Computed values

Formula & Symmetry & Case & Functional & Density of states within about 0.4 eV of the Fermi level [states/eV per atom] \\
\hline
Co$_2$ZrBSi & I4mm, no. 107 & point defect Ga$_{B}$, substitution level 1/5 & GAM & 0.608 \\
In$_{11}$CdSc$_2$Y$_2$ & I4mm, no. 107 & middle dopant pair & HISS & 0.354 \\
PdPtHfSc & F$\bar{4}$3m, no. 216 & neutral point defect V$_{Sc}$, cell size N$_{atoms}$ = 32 & DFT-r2SCAN & 0.647 \\
InHf$_2$N & P6$_3$/mmc, no. 194 & point defect W$_{Hf}$, substitution level 1/16 & r2SCAN+SOC & 0.341 \\